When CsGaSi3As4 (space group Cm) is calculated with r2SCAN meta-GGA, the formation energy from the elements is -0.32 eV/atom.

We ran DFT (PBE) on HfPt6Cu (space group Fm-3m) and found that its formation energy from the elements is -0.55 eV/atom.

In the lab, InAs (F-43m) shows a formation enthalpy of -57.8 kJ/mol, or -0.3 eV/atom. We ran DFT (PBE) on rock-salt InAs (space group Fm-3m) and found that its formation energy from the elements is -0.04 eV/atom.

We ran r2SCAN meta-GGA on V2SiB2 (space group Cmmm) and found that its formation energy from the elements is -0.59 eV/atom.

When BaIrH7 (space group Imm2) is calculated with r2SCAN meta-GGA, the formation energy from the elements is -0.44 eV/atom.

When Mn7Be4Si10 (space group I4/mmm) is calculated with DFT (PBEsol), the formation energy from the elements is -0.43 eV/atom.

When NiTeS (space group P21) is calculated with r2SCAN+rVV10, the formation energy from the elements is -0.24 eV/atom.

We ran r2SCAN meta-GGA on Lu2ZnTiO6 (space group R3) and found that its formation energy from the elements is -3.17 eV/atom.

When FeF2 (P42/mnm) is measured, the formation enthalpy is -711.3 kJ/mol (298 K). When FeF2 (space group Fm-3m) is calculated with DFT (PBE), the formation energy from the elements is -1.78 eV/atom.

When KTe (space group P63/mmc) is calculated with DFT (PBE), the formation energy from the elements is -0.85 eV/atom.

When LaIr2B (space group Cmcm) is calculated with r2SCAN meta-GGA, the formation energy from the elements is -0.73 eV/atom.

When CoMoCl6 (space group C2) is calculated with r2SCAN+U, the formation energy from the elements is -1.06 eV/atom.

When Tl11InI8 (space group P4) is calculated with DFT (PBE), the formation energy from the elements is -0.41 eV/atom.

When VCr2C2 (space group Cmcm) (non-spin-polarized) is calculated with r2SCAN meta-GGA, the formation energy from the elements is -0.12 eV/atom.

When Ni2ZnB (space group C2/m) is calculated with r2SCAN meta-GGA, the formation energy from the elements is -0.29 eV/atom.

When Ra2MgMoO6 (space group Fm-3m) is calculated with r2SCAN+rVV10, the formation energy from the elements is -2.87 eV/atom.

We ran r2SCAN0 on CsBeF3 (space group Pnma) and found that its formation energy from the elements is -3.46 eV/atom.

We ran DFT (PBE) on KAuF4 (space group I4/mcm) and found that its formation energy from the elements is -1.81 eV/atom.

When LiPb (Pm-3m) is measured, the formation enthalpy is -61.2 kJ/mol, or -0.317 eV/atom (β-brass type, 298 K). When β-LiPb (space group Pm-3m) is calculated with DFT (PBE), the formation energy from the elements is -0.28 eV/atom.

When cubic perovskite LiSrF3 is calculated with r2SCAN meta-GGA, the formation energy from the elements is -3.77 eV/atom.

When NaMn2SbTe (space group P4/nmm) is calculated with r2SCAN+rVV10, the formation energy from the elements is -0.52 eV/atom.

Experimentally, LaI3 (Cmcm) has a formation enthalpy of -167.4 kcal/mol, or -1.815 eV/atom (298 K). We ran r2SCAN+rVV10 on LaI3 (space group P63/m) and found that its formation energy from the elements is -1.75 eV/atom.

We ran r2SCAN+U on KNiO2 (space group C2/c) and found that its formation energy from the elements is -1.23 eV/atom.

We ran r2SCAN meta-GGA on Ta4Co5Si3 (space group Amm2) and found that its formation energy from the elements is -0.50 eV/atom.